First-principles data

gas-phase protolysis SiH(N(CH3)2)3 + CH3OH → SiH(N(CH3)2)2(OCH3) + HN(CH3)2
functional: PBE0-D3(BJ)//ωB97X-D3(BJ)
ΔrH(298 K): -43.3 kJ/mol

gas-phase reaction Rh(Me-amd)(CO)₂ + Br → Rh(CH₃NC(CH₃)NCH₂)(CO)₂ + HBr, Me-amd: N,N'-dimethylacetamidinate
functional: ωB97M-V//ωB97X-D3(BJ)
remark: this method missed its lab check on transition metals' reaction enthalpies
ΔrH(298 K): -1.2 kJ/mol
ΔGr at 1 bar and 100 °C: -8.0 kJ/mol
ΔGr at 1 bar and 200 °C: -10.3 kJ/mol
ΔGr at 1 bar and 300 °C: -12.8 kJ/mol
ΔGr at 1 bar and 400 °C: -15.4 kJ/mol

exchange reaction WO₂(C₂H₅)Cl(g) + Zn(C₂H₅)₂(g) → WO₂(C₂H₅)₂(g) + Zn(C₂H₅)Cl(g)
functional: PBE0-D3(BJ)//ωB97X-D3(BJ)
remark: not checked against measurements
ΔrH(298 K): -28.0 kJ/mol

gas-phase protolysis Ru(acac)2(CO)2 + H2O2 → Ru(acac)(OOH)(CO)2 + Hacac, Hacac: acetylacetone (enol), acac: acetylacetonate
functional: PW6B95-D3(BJ)//ωB97X-D3(BJ)
remark: the same calculation in ωB97M-V missed its lab check on transition metals' reaction enthalpies
ΔrH(298 K): 82.2 kJ/mol

gas-phase abstraction pathway from BCl₃ + GeH₃ to BCl₂ + GeH₃Cl
functional: PW6B95-D3(BJ)//ωB97X-D3(BJ)
ΔrH(298 K): 84.9 kJ/mol

ligand exchange Sn(N(CH₃)₂)4(g) + SiH₂Cl₂(g) → Sn(N(CH₃)₂)3Cl(g) + SiH₂ClN(CH₃)₂(g)
functional: r2SCAN-D4//ωB97X-D3(BJ)
remark: not checked against measurements
ΔrH(298 K): -80.5 kJ/mol

gas-phase reaction Ir(Me-amd)(CO)₂ + OH → Ir(CH₃NC(CH₃)NCH₂)(CO)₂ + H₂O, Me-amd: N,N'-dimethylacetamidinate
functional: r2SCAN-D4//ωB97X-D3(BJ)
remark: the same calculation in ωB97M-V missed its lab check on transition metals' reaction enthalpies
ΔrH(298 K): -131.6 kJ/mol

the gas-phase protolysis Si(NH2)3(OCH3) + NH3 → Si(NH2)4 + CH3OH
functional: PW6B95-D3(BJ)//ωB97X-D3(BJ)
ΔrH(298 K): 48.3 kJ/mol

gas-phase conversion of WBr₃F₂ to WBr₂F₃ via protonolysis by HF with release of HBr
functional: ωB97M-V//ωB97X-D3(BJ)
remark: this method missed its lab check on transition metals' reaction enthalpies; strong spin-orbit coupling is left out
ΔrH(298 K): -8.1 kJ/mol
ΔGr at 1 bar and 100 °C: -13.4 kJ/mol
ΔGr at 1 bar and 200 °C: -15.1 kJ/mol
ΔGr at 1 bar and 300 °C: -16.8 kJ/mol
ΔGr at 1 bar and 400 °C: -18.5 kJ/mol

ligand-exchange reaction (cod)PtH(CH₃) + SiH₄ → (cod)PtH₂ + SiH₃CH₃ in the gas phase, cod: 1,5-cyclooctadiene
functional: ωB97M-V//ωB97X-D3(BJ)
remark: not checked against measurements
ΔrH(298 K): -42.7 kJ/mol
ΔGr at 1 bar and 100 °C: -46.7 kJ/mol
ΔGr at 1 bar and 200 °C: -48.1 kJ/mol
ΔGr at 1 bar and 300 °C: -49.5 kJ/mol
ΔGr at 1 bar and 400 °C: -50.9 kJ/mol

ligand exchange Rh(hfac)(CO)₂ + Al(CH₃)₂Cl → RhCl(CO)₂ + Al(hfac)(CH₃)₂ in the gas phase, hfac: hexafluoroacetylacetonate
functional: PW6B95-D3(BJ)//ωB97X-D3(BJ)
remark: not checked against measurements
ΔrH(298 K): -4.9 kJ/mol

gas-phase reaction Hf(MeCp)2(CH3)2 + Si(OH)(CH3)(OSiH3)2 → Hf(OSi(CH3)(OSiH3)2)(MeCp)(CH3)2 + MeCpH, second reactant: a molecular model of a silanol beside a methyl; surface modeled: a low-k organosilicate; MeCpH: 1-methylcyclopentadiene
functional: ωB97M-V//ωB97X-D3(BJ)
remark: not checked against measurements
ΔrH(298 K): -17.8 kJ/mol
ΔGr at 1 bar and 100 °C: -20.4 kJ/mol
ΔGr at 1 bar and 200 °C: -20.3 kJ/mol
ΔGr at 1 bar and 300 °C: -19.9 kJ/mol
ΔGr at 1 bar and 400 °C: -19.4 kJ/mol

gas-phase abstraction pathway from SiH(CH₃)₃ + NH₂ to Si(CH₃)₃ + NH₃
functional: CCSD(T)//ωB97X-D3(BJ)
ΔrH(298 K): -51.2 kJ/mol

gas-phase conversion of RuO(OH)F₃ to RuO(OH)₂F₂ via protonolysis by H₂O with release of HF
functional: PBE0-D3(BJ)//ωB97X-D3(BJ)
remark: the same calculation in ωB97M-V missed its lab check on transition metals' reaction enthalpies
ΔrH(298 K): -31.3 kJ/mol

the gas-phase reaction CH3CH2NH2 → CH2NH2 + CH3
functional: ωB97M(2)//PBE0-D3(BJ)
remark: not checked against measurements
ΔrH(298 K): 348.8 kJ/mol

gas-phase NiCl₂ + HN(CH₃)₂ ⟶ Ni(N(CH₃)₂)Cl + HCl
functional: ωB97M-V//ωB97X-D3(BJ)
remark: this method missed its lab check on transition metals' reaction enthalpies
ΔrH(298 K): 60.0 kJ/mol
ΔGr at 1 bar and 100 °C: 61.1 kJ/mol
ΔGr at 1 bar and 200 °C: 61.3 kJ/mol
ΔGr at 1 bar and 300 °C: 61.3 kJ/mol
ΔGr at 1 bar and 400 °C: 61.2 kJ/mol

oxidative addition reaction Rh(CH₂CHCH₂)(CO) + N₂H₄ → Rh(CH₂CHCH₂)(NH₂)₂(CO) in the gas phase
functional: ωB97M-V//ωB97X-D3(BJ)
remark: this method missed its lab check on transition metals' reaction enthalpies; a species has a lower, rearranged form
ΔrH(298 K): -97.3 kJ/mol
ΔGr at 1 bar and 100 °C: -30.8 kJ/mol
ΔGr at 1 bar and 200 °C: -13.3 kJ/mol
ΔGr at 1 bar and 300 °C: 4.0 kJ/mol
ΔGr at 1 bar and 400 °C: 20.9 kJ/mol

gas-phase abstraction MoCp2Cl2 + SiH3 → MoCp2Cl + SiH3Cl
functional: PW6B95-D3(BJ)//ωB97X-D3(BJ)
remark: the same calculation in ωB97M-V missed its lab check on transition metals' reaction enthalpies
ΔrH(298 K): -166.5 kJ/mol

gas-phase protolysis ScCp2Cl + HCl → ScCpCl2 + CpH
functional: r2SCAN-D4//ωB97X-D3(BJ)
remark: the same calculation in ωB97M-V missed its lab check on transition metals' reaction enthalpies
ΔrH(298 K): -2.0 kJ/mol

exchange reaction SiF₄(g) + BCl₃(g) → SiClF₃(g) + BCl₂F(g)
functional: CCSD(T)//ωB97X-D3(BJ)
remark: not checked against measurements
ΔrH(298 K): 0.2 kJ/mol

exchange reaction WH₃Br₂(g) + AlH₃(g) → WH₄Br(g) + AlH₂Br(g)
functional: PW6B95-D3(BJ)//ωB97X-D3(BJ)
remark: not checked against measurements; strong spin-orbit coupling is left out
ΔrH(298 K): 0.6 kJ/mol

the gas-phase protolysis SiH(CH3)2(OCH3) + CH3OH → SiH(CH3)(OCH3)2 + CH4
functional: PW6B95-D3(BJ)//ωB97X-D3(BJ)
ΔrH(298 K): -116.6 kJ/mol

gas-phase ligand exchange Hf(N(CH3)2)3Cp + AlCl3 → Hf(N(CH3)2)3Cl + AlCpCl2
functional: ωB97M-V//ωB97X-D3(BJ)
remark: not checked against measurements
ΔrH(298 K): 19.5 kJ/mol
ΔGr at 1 bar and 100 °C: 9.5 kJ/mol
ΔGr at 1 bar and 200 °C: 7.3 kJ/mol
ΔGr at 1 bar and 300 °C: 5.2 kJ/mol
ΔGr at 1 bar and 400 °C: 3.2 kJ/mol

gas-phase protolysis Ru(acac)2(CO)2 + HCl → Ru(acac)Cl(CO)2 + Hacac, Hacac: acetylacetone (enol), acac: acetylacetonate
functional: r2SCAN-D4//ωB97X-D3(BJ)
remark: the same calculation in ωB97M-V missed its lab check on transition metals' reaction enthalpies
ΔrH(298 K): 67.6 kJ/mol